First-principles data

[PBEsol] TaAlSr2O6 [P4/mmm], ε_biax = -0.75% in the (110) plane: volume = 11.9 Å³/atom